Ag2CdSiTeSe3 (space group No. 8), start: r²SCAN; GW (G₀W₀@r2SCAN); computed band gap E_g 1.35 eV
KAg2 (space group No. 194); r²SCAN; computed band gap E_g 0.00 eV